Mg2Pt2Ga in Immm, (001) surface / r2SCAN meta-GGA / work function Φ: 3.17 eV
SrAg2GeSe4 in I222 / HSE06 hybrid DFT / calculated bandgap: 0.73 eV
Mg7Pd2Ga2 in C2/m / r2SCAN meta-GGA / ΔHf: -0.38 eV atom⁻¹
chalcopyrite silver gallium diselenide in I4̄2d / strained cells' stresses (r2SCAN) / P-wave modulus M as provided to AMSET: 81 GPa